First-principles data

Task: estimate the r2SCAN result for ZrCo3P2 (space group C2/m).
Answer: calculated band-gap energy 0.00 eV